Compound, Case, Theory, Remark, Rise of the absorption edge (undoped host with as many electrons in rigid bands) [eV], Optical effective mass (undoped host with as many electrons in rigid bands) [m_e], Unscreened plasma energy (undoped host with as many electrons in rigid bands) [eV]
Zn₂SnO₄ (P₄₁₂₂) with In at 1.5×10²¹ cm⁻³ on 6.25% of Zn sites, "ordered array of neutral impurities, 6 nearest-neighbor O, pure host's r2SCAN lattice, local symmetry 2, spin-orbit coupling neglected", HSE06 on r2SCAN geometries, "this method missed its lab check; another form is close in energy, and other methods may prefer it", 1.384, 0.454, 2.17